* NH2/NH-terminated β-Si3N4(0001) (6.0 NH2/nm², 6.0 NH/nm²), etch step (*N)2(*NH)SiCl + HF(g) → (*N)2(*NH)SiF + HCl(g) (HF replacing Cl), supercell cross-section 1.50 nm²: r2SCAN+rVV10 (remark: not checked against measurements) energy of adsorption before reaction (negative = favourable) -0.52 eV, energy of the separated products relative to the separated reactants -0.58 eV, final-state energy relative to the separated reactants (products still adsorbed) -0.96 eV, desorption energy E_des of the volatile product 0.38 eV
* Cu substituting for Ru at the metastable form of the coincidence interface of RuAl(110) with O-terminated α-quartz SiO2(0001), one solute atom per 1.26 nm², matched at 10:6 surface cells, rotated by 0°, SiO2 strained by 1.1% and -1%: DFT (r2SCAN) (remark: not checked against measurements; an idealized interface, with no sites tried inside the SiO2; the partner has distorted; the clean interface may be only metastable; the host has moments that may be an artifact; the interface was relaxed in a higher electronic state; the solute relaxes over 1 Å off that site) minimum segregation energy over all sites, relative to a substitutional site in bulk RuAl (negative if bound) -1.18 eV
* wurtzite GaN with Mg on 12.5% of the cation sites and Si on 12.5% of the cation sites, stress-free, one quasi-random Ga36Mg6Si6N48 cell, lowest unconstrained path found for polarization reversal in 48 formula units: r2SCAN+rVV10 (remark: not checked against measurements) activation barrier for ferroelectric switching 97.7 meV per formula unit
* AlN in the amorphous state, reaction Al-N + H2 → Al-H + H-N of one molecule with one Al-N bond, one bond selected for low product energy, r = 1.79 Å, CN(attacked Al) = 4 N, CN(leaving N) = 3 Al, angles to the bond at the leaving atom 107° and 136°: r2SCAN+rVV10 (remark: barely checked against measurements; a learned potential made the glass; probably about 0.2 eV too low, to judge by coupled cluster on molecules; the search is unsure in glasses with a metal; the attacked bond doesn't fully break) E(TS) − E(free molecule) − E(empty glass) 1.69 eV, E_TS − E(lowest state of the molecule beside the bond) 0.46 eV
* the reactant complex of the gas-phase insertion MoH2Cp2 + SiF2 → MoH(SiHF2)Cp2, singlet: PBE0-D3(BJ)//ωB97X-D3(BJ) (remark: not checked against measurements) enthalpy minus the summed enthalpies of the isolated reactants, all at 298 K -61.5 kJ/mol
* rutile TiO2, copper replacing titanium (Cu_Ti), charge 0, spin 3/2, about C1 symmetry, nucleus: Ti with 6 O at 1.81 to 2.14 Å, 3.06 Å from the atom with the most spin: hybrid DFT (HSE06) (remark: hardly checked against measurements for such a metal; a lower, rearranged state exists) isotropic part of the ⁴⁷Ti hyperfine tensor 1.29 MHz, ⁴⁷Ti anisotropic hyperfine coupling b (A∥ = a + 2b) -0.12 MHz
* CH2CO adsorbate on Ru(10-15): rev-vdW-DF2 shortest adsorbate-to-substrate C–Ru bond distance 2.06 angstrom, shortest adsorbate-to-substrate O–Ru bond distance 2.14 angstrom, longest carbon-hydrogen bond length in the adsorbate 1.10 angstrom, intra-adsorbate C–C bond length 1.43 angstrom, C–O bond length in the adsorbate 1.36 angstrom
* wurtzite-structure AlN with 18.8% cation-site occupancy by hafnium and 6.25% charge-compensating metal-site vacancies, 0 GPa, one Al36Hf9N48 quasirandom supercell, lowest of the unconstrained ferroelectric switching paths found, 48 formula units: r2SCAN+rVV10 V_TS per cation 22.57 Å^3, c/a (TS) 1.578, calculated energy band gap (at the transition state) 3.12 eV